First-principles data

With r²SCAN+rVV10//rev-vdW-DF2, we obtain for the elementary step *CH3CH2I → *CH3CHI + *H on Rh(111) in the presence of 1.9 adsorbed MeCp per nm² (1.57 nm² cell) (remark: not checked against measurements; an adsorbed state may be short-lived; the slab's lower magnetic state isn't used) an energy of reaction with all species adsorbed separately of 0.45 eV.
Calculations on the reaction Rh(C2H4)2* → Rh(C2H4)* + C2H4* on Al/Rh-terminated RhAl(110) precovered with 5.9 AlCl per nm² (1.01 nm² cell) with r²SCAN+rVV10//rev-vdW-DF2 (remark: this method puts whole depositions too far uphill; an adsorbed state may be short-lived) yield an energy of reaction with all species adsorbed separately of -0.80 eV.
Calculations on the reaction Si-O + H2 → Si-H + H-O of one molecule with one Si-O bond in amorphous Hf2Si2O5N2 (mean over 3 typical bonds) with r²SCAN+rVV10 (remark: this method missed its lab check on reaction energies; a learned potential made the glass; the search is unsure in glasses with a metal; at some sites the attacked bond doesn't fully break) yield an energy change on reaction, starting from the free gas and the gas-free glass (negative when favoured) of 1.61 eV.
Calculations on the reaction chd* → cyclo[CH2CHCHCHCHCH]* + H* on Al/Ru-terminated RuAl(110) (chd: 1,3-cyclohexadiene) with optB88-vdW//rev-vdW-DF2 (remark: not checked against measurements) yield an energy of reaction with all species adsorbed separately of -0.38 eV.
Calculations on the reaction AlCl3* + CuI* → AlCl3I* + Cu* on Al/Cu-terminated θ-CuAl2(101) with RPBE//rev-vdW-DF2 (remark: this method puts whole depositions too far uphill) yield an energy of reaction with all species adsorbed separately of 0.76 eV.
With rev-vdW-DF2, we obtain for the decomposition of surface-bound CH2C(CH)CH2 to surface-bound CH2CCH and CH2 on aluminum-terminated Ni2Al3(10-11) (remark: not checked against measurements) an energy of reaction with all species adsorbed separately of -0.02 eV.
With optB88-vdW//rev-vdW-DF2, we obtain for the decomposition of adsorbed SiHF2 to adsorbed SiHF and adsorbed F on silicon-terminated HfSi(210) (indexed with b < c < a) (remark: not checked against measurements) an energy of reaction with all species adsorbed separately of -0.24 eV.
With r²SCAN+rVV10//rev-vdW-DF2, we obtain for the reaction Mo(N(CH3)2)4* + H* → Mo(N(CH3)2)3* + HN(CH3)2* on Mo/Si-terminated tetragonal MoSi2(110) (remark: this method puts whole depositions too far uphill) an energy of reaction with all species adsorbed separately of -0.86 eV.
With rev-vdW-DF2//r²SCAN+rVV10, we obtain for the etch step (*Si)2(*SiH)SiH + OH(g) → (*Si)2(*SiH)Si• + H2O(g) (OH• taking H) on (2×1) Si(100) with one hydrogen atom chemisorbed on each atom of the surface dimers (1.18 nm² cell) (remark: not checked against measurements) a ΔE (separated reactants → separated products) of -1.93 eV, an energy of the adsorbed products relative to the separated reactants of -2.17 eV and a desorption energy of the gas-phase product of 0.24 eV.
Calculations on the etch step *Al + *NH + HF(g) + HF(g) → *Al-F + *NH-H + HF(g) (HF splitting its H-F bond over Al and NH, with a second HF as the proton's relay) on AlN(10-10) with all top-layer Al and N atoms singly terminated by NH2 and H, respectively (0.93 nm² cell) with r²SCAN+rVV10 (remark: not checked against measurements; other bonds change too) yield a ΔE (separated reactants → separated products) of -0.79 eV, an energy of the adsorbed products relative to the separated reactants of -1.75 eV and a desorption energy of the gas-phase product of 0.96 eV.
Calculations on the etch step *Ru + *OH + HF(g) → *Ru-F + H2O(g) (HF turning OH into H2O; once the site has reacted with 1 HF) on Ru(0001), with a quarter layer of O in hcp hollows (2×2) (1.01 nm² cell) with rev-vdW-DF2//r²SCAN+rVV10 (remark: not checked against measurements; other bonds change too) yield an energy of reaction at the most favorable site found, from isolated reactants to desorbed products of 0.24 eV.
Calculations on the ligand transfer F* + SiCl4 → Cl* + SiFCl3, which hands Cl to a top Hf atom (originally bonded to 6 F; already with 2 Cl in place of as many F) on HfF4(100) (1.52 nm² cell) with ωB97M-V//r²SCAN+rVV10 (remark: not checked against measurements; other bonds change too) yield a ΔE_rxn (separated reactants → separated products) of 0.19 eV, a reaction energy before product desorption, relative to the separated reactants of -0.67 eV and a desorption energy (E_des) of the gas-phase product of 0.86 eV.
With RPBE//r²SCAN+rVV10, we obtain for the ligand transfer F* + SiBr4 → Br* + SiFBr3, which hands Br to a top Zr atom (originally bonded to 6 F) on β-ZrF4(100) (1.54 nm² cell) (remark: not checked against measurements; the product has a lower form) a ΔE_rxn (separated reactants → separated products) of 0.36 eV and a desorption energy (E_des) of the gas-phase product of -0.35 eV.
Calculations on the reaction MoNF5* + H* → MoNF4* + HF* on Mo/N-terminated β-Mo2N(001) with RPBE//rev-vdW-DF2 (remark: this method puts whole depositions too far uphill) yield an energy of reaction with all species adsorbed separately of -0.47 eV.
Calculations on the reaction Ta((CH3)3CN)* → Ta* + (CH3)3CN* on Al-terminated Al3Ta(110) precovered with 17.2 Al per nm² (1.4 nm² cell) with rev-vdW-DF2 (remark: this method puts whole depositions too far uphill; the surface itself rearranges; the layer rearranges into a higher form than its reference, and a lower one may exist; an adsorbed state may be short-lived) yield an energy of reaction with all species adsorbed separately of 0.36 eV.
With optB88-vdW//rev-vdW-DF2, we obtain for the step SiI2OCH(CH3)2* → CH3CH(CH3)O* + SiI2* on the (131) surface of C54-TiSi2 (a < b < c) with Si/Ti termination (remark: not checked against measurements) an energy of reaction with all species adsorbed separately of -0.13 eV.
With r²SCAN+rVV10, we obtain for the etch step (*Si)Si(OH)3 + H2O(g) → *SiH + Si(OH)4(g) (H2O breaking the last Si-Si back bond; once the site has reacted with 2 H2O) on Si0.5Ge0.5(100)-(2×1), with one H on each dimer atom (at the Si that starts bonded to O at 1.63, O at 1.64, O at 1.64 and Si at 2.35 Å, whose 2.35 Å bond breaks, 1.22 nm² cell) (remark: not checked against measurements; may include the relief of strain in an etched pit; one random arrangement of the alloy) a ΔE (separated reactants → separated products) of -1.04 eV, an energy of the adsorbed products relative to the separated reactants of -1.52 eV and a desorption energy of the gas-phase product of 0.48 eV.
Calculations on the reaction F* + H* → HF(g) (recombinative desorption) at two bonded surface atoms (Si-F and C-H) on otherwise H-covered 4H-SiC(11-20) (1.07 nm² cell) with HSE06-D3(BJ)//r²SCAN+rVV10 with a ωB97M-V cluster correction (remark: not checked against measurements) yield an energy of the separated products relative to the initial state of 4.55 eV, an energy of reaction to the adsorbed products, without desorption of 3.99 eV and a desorption energy E_des of the gaseous product of 0.56 eV.
With r²SCAN+rVV10//rev-vdW-DF2, we obtain for the reaction CoO(EtCp)* → Co(EtCp)* + O* on Co(0001) (remark: this method puts whole depositions too far uphill) an energy of reaction with all species adsorbed separately of 0.12 eV.
Calculations on the ALD surface step TiI* + H* → Ti* + HI* on the Si/Ti-terminated Ti5Si3(0001) slab with RPBE//rev-vdW-DF2 (remark: this method puts whole depositions too far uphill; the program warned about an electronic state) yield an energy of reaction with all species adsorbed separately of 3.09 eV.
Calculations on the reaction WOF* → WF* + O* on Si-terminated tetragonal WSi2(112) precovered with 9.6 F per nm² (1.24 nm² cell) with rev-vdW-DF2 (remark: this method puts whole depositions too far uphill; the surface itself rearranges; the layer rearranges into a higher form than its reference, and a lower one may exist; may include a further rebuilding of the surface) yield an energy of reaction with all species adsorbed separately of 0.19 eV.
Calculations on the reaction SiH2Cl2* → SiH2Cl* + Cl* on Si-terminated IrSi(011) (axes b < a < c) precovered with 4.4 PF3 per nm² (1.57 nm² cell) with rev-vdW-DF2 (remark: not checked against measurements) yield an energy of reaction with all species adsorbed separately of -0.61 eV.
Calculations on the ligand transfer O* + PF5 → O-PF4* + F*, which hands F to a top Mg atom (originally bonded to 5 O) on bare MgO(100) (1.41 nm² cell) with ωB97M-V//r²SCAN+rVV10 (remark: not checked against measurements; includes a rearrangement of the surface) yield an E(product) − E(separated reactants) of -0.57 eV.
Calculations on the reaction AlH(CH3)* → Al(CH3)* + H* on Al-terminated D023-ZrAl3(110) with rev-vdW-DF2 (remark: this method puts whole depositions too far uphill) yield an energy of reaction with all species adsorbed separately of 0.05 eV.